DFT results

formula & case & theory & remark & result \\
\hline
gaseous SiHF3 & name: trifluorosilane & ωB97X-D3(BJ) & - & zero-point energy 0.491 eV; lowest harmonic wavenumber 299 cm-1; highest harmonic wavenumber 2382 cm-1 \\
gaseous ZrCpCl3 & name: trichloro(cyclopentadienyl)zirconium & ωB97X-D3(BJ) & - & zero-point energy 2.434 eV \\
gaseous P(SH)3 & name: tris(sulfanyl)phosphine & ωB97X-D3(BJ) & - & zero-point energy 0.841 eV; lowest harmonic wavenumber 135 cm-1; highest harmonic wavenumber 2736 cm-1 \\
gaseous ZrCl2(NEtMe)⁺ & singlet, rearranged, cation of: dichloro(ethylmethylamido)zirconium & ωB97X-D3(BJ) & - & zero-point energy 3.091 eV \\
gaseous HfH(NMe2)3⁻ & doublet, anion of: tris(dimethylamido)hydridohafnium & ωB97X-D3(BJ) & more diffuse functions might bind the anion more; the ion is at best metastable & zero-point energy 6.742 eV \\
gaseous IrCp(C2Me2)(CO)⁺ & doublet, cation of: (2-butyne)(carbonyl)(cyclopentadienyl)iridium & ωB97X-D3(BJ) & - & zero-point energy 4.924 eV \\
gaseous Mo(vinyl)F5⁻ & doublet, anion of: pentafluoro(vinyl)molybdenum & ωB97X-D3(BJ) & - & zero-point energy 1.418 eV \\
gaseous ZnMe2(SMe2)⁻ & doublet, in loosely held pieces, anion of: (dimethyl sulfide)dimethylzinc & ωB97X-D3(BJ) & the ion is at best metastable & zero-point energy 3.785 eV \\
gaseous Li(allyl) & name: (allyl)lithium & ωB97X-D3(BJ) & - & zero-point energy 1.888 eV \\
gaseous SnH2(iPr)⁺ & singlet, cation of: dihydrido(isopropyl)tin & ωB97X-D3(BJ) & - & zero-point energy 2.900 eV \\
gaseous Ir(hfac)(C2H4)2 & name: bis(ethylene)(hexafluoroacetylacetonato)iridium & ωB97X-D3(BJ) & - & zero-point energy 4.886 eV \\
gaseous AlS⁺ & triplet, cation of: aluminium monosulfide & ωB97X-D3(BJ) & - & zero-point energy 0.030 eV; harmonic wavenumber 487 cm-1 \\
gaseous TeH(SiMe3)⁻ & doublet, anion of: hydrido(trimethylsilyl)tellurium & ωB97X-D3(BJ) & the ion is at best metastable & zero-point energy 3.115 eV \\
gaseous As(OEt) & name: ethoxoarsenic & ωB97X-D3(BJ) & - & zero-point energy 1.912 eV \\
gaseous HfCl3(Me-amd)⁺ & doublet, cation of: trichloro(N,N'-dimethylacetamidinato)hafnium & ωB97X-D3(BJ) & - & zero-point energy 3.654 eV \\
gaseous HfFCl2⁺ & singlet, cation of: dichlorofluorohafnium & ωB97X-D3(BJ) & - & zero-point energy 0.124 eV \\